Calculated properties

| Compound | Space group | Case | Method | Average ¹⁷O isotropic shielding [ppm] | Spread of ¹⁷O σ_iso over crystallographic sites [ppm] |
|---|---|---|---|---|---|
| Hf3GeO8 | I-42m | element: O | r2SCAN-L | -6 | 218 |
| Zn2Ti3O8 | P4332 | element: O | r2SCAN-L | -177 | 165 |